First-principles data

DFT (r2SCAN) predicts that the interface between crystalline TiN and Al2O3, with 7 O/nm² at the interface (remark: a learned potential made the glass; this method failed its lab check) has an eWF of 5.658 eV.
r2SCAN+rVV10 with dielectric-dependent hybrid r2SCAN band edges predicts that the Si (110)/AlGaAs2 (112) [zincblende (110)] heterojunction, lattice match 3 (remark: not checked against measurements) has a valence band offset of Si with respect to AlGaAs2 of 0.14 eV and a conduction band offset of Si with respect to AlGaAs2 of -0.61 eV.
r2SCAN+rVV10 predicts that bilayer PdAsS has an out-of-plane interlayer stiffness of 80.8 GPa/nm, a shear stiffness per unit area of 11.4 GPa/nm and an interlayer gap between outermost atomic planes of 2.561 angstrom.
r2SCAN+rVV10 predicts that I41/amd HfSiO4(100) on Pnma SrH2(001) has a work of separation per unit area of 0.87 J/m^2, a smallest cross-interface atomic separation of 1.96 angstrom and an interfacial dipole energy of 1.47 eV.